DFT results

Within DFT-PBE, tetragonal WSi2 (remark: doubtful: it includes the strain energy of another functional's geometry) is found to have an energy per atom referenced to the P6222 structure of -67.06 meV/atom.

Within DFT-PBEsol, SnO2 (P3121) (remark: doubtful: it includes the strain energy of another functional's geometry) is found to have an energy per atom referenced to the P6222 structure of -81.99 meV/atom.

Within SevenNet-0 (machine-learned potential), alpha-quartz GeO2 (P3121) is found to have an energy per atom referenced to the P6222 structure of -54.03 meV/atom.

stishovite (SiO2) was studied in MACE-MPA-0+D3(BJ) (machine-learned potential), where its energy per atom referenced to the P6222 structure equals 88.72 meV/atom.